Simulation summary

We ran DFT (LDA) on P substituting for S (next to 3 Mo) in WMoS4 (P-6m2) (25% P) (remark: doubtful) and found that its net spin magnetization integrated over the cell is 0.099 Bohr magnetons and its max. atomic spin moment m_s is 0.062 Bohr magnetons.

When Al substituting for Ge in nickel germanate (Ni₂GeO₄) (I4₁/amd, No. 141) (1 in 4) is calculated with PBEsol+U, the net spin magnetization integrated over the cell is 15 Bohr magnetons and the max. atomic spin moment m_s is 1.764 Bohr magnetons.

We ran DFT (LDA) on P substituting for Si (site 4 of 4) in ordered Si₀.₅Ge₀.₅ (P3m1, No. 156) (1 in 16) (remark: doubtful) and found that its net spin magnetization integrated over the cell is 0.001 Bohr magnetons and its max. atomic spin moment m_s is 0.000 Bohr magnetons.

We ran DFT-PBEsol on Bi substituting for Si (site 2 of 2) in HfO₈Si₂Sn (I-4m2, No. 119) (1 in 6) and found that its net spin magnetization integrated over the cell is 0.999 Bohr magnetons and its max. atomic spin moment m_s is 0.253 Bohr magnetons.